{"compound": "monoclinic Hf₂Zr₂VSe₁₀", "space_group": "C2/m", "method": "rVV10", "density of states within about 0.4 eV of the Fermi energy [states/eV per atom]": 0.337, "spin polarisation in the vicinity of the Fermi level [%]": 60.77, "largest on-site spin moment [μB]": 1.332}
{"compound": "hexagonal copper(I) phosphide", "system": "Si(P) defect, 1 in 6", "method": "hybrid DFT (HSE06)", "density of states within about 0.4 eV of the Fermi energy [states/eV per atom]": 0.119}
{"compound": "In2CrTeO8", "space_group": "Cmmm", "method": "DFT (PBEsol)", "density of states within about 0.4 eV of the Fermi energy [states/eV per atom]": 0.201, "spin polarisation in the vicinity of the Fermi level [%]": 84.59, "largest on-site spin moment [μB]": 1.711}
{"compound": "monoclinic CaSc₂Zn₉", "space_group": "C2/m", "method": "DFT-LDA", "density of states within about 0.4 eV of the Fermi energy [states/eV per atom]": 0.598}
{"compound": "tetragonal Ti₈CN₄", "space_group": "P4̄m2", "method": "hybrid DFT (HSE06)", "density of states within about 0.4 eV of the Fermi energy [states/eV per atom]": 0.382}
{"compound": "cubic Hf₆Ga₂N", "space_group": "Fm3̄m", "method": "DFT (PBEsol)", "density of states within about 0.4 eV of the Fermi energy [states/eV per atom]": 0.752, "polycrystalline shear modulus in the Voigt-Reuss-Hill approximation [GPa]": 44.64, "Young's modulus (Voigt–Reuss–Hill average) [GPa]": 121.3, "elastic tensor component C11 [GPa]": 175.0, "elastic tensor component C12 [GPa]": 126.6, "elastic tensor component C44 [GPa]": 67.18}
{"compound": "Ba8Bi5Se", "space_group": "I-4", "system": "neutral Bi vacancy (site 1 of 2), 28-atom cell", "method": "DFT-LDA", "density of states within about 0.4 eV of the Fermi energy [states/eV per atom]": 0.161}
{"compound": "Mg3Y4Ru2", "space_group": "P2/m", "method": "hybrid DFT (HSE06)", "density of states within about 0.4 eV of the Fermi energy [states/eV per atom]": 0.606}
{"compound": "orthorhombic Ba₂TaAs₃", "space_group": "Cmcm", "method": "r2SCAN+SOC", "density of states within about 0.4 eV of the Fermi energy [states/eV per atom]": 0.245}
{"compound": "β-ditantalum nitride", "method": "HISS", "density of states within about 0.4 eV of the Fermi energy [states/eV per atom]": 0.266}
{"compound": "orthorhombic HfTi₃Si₄", "space_group": "Pmc2₁", "system": "V(Hf)⁰ defect, 32-atom cell", "method": "r2SCAN+SOC", "density of states within about 0.4 eV of the Fermi energy [states/eV per atom]": 0.457}
{"compound": "hexagonal CrNi₃", "space_group": "P6₃/mmc", "system": "Ni(Cr)⁰ defect, 24-atom cell", "method": "DFT (PBEsol)", "density of states within about 0.4 eV of the Fermi energy [states/eV per atom]": 1.405, "spin polarisation in the vicinity of the Fermi level [%]": 5.15, "net μ_spin per cell [μB]": 3.562, "largest on-site spin moment [μB]": 1.505}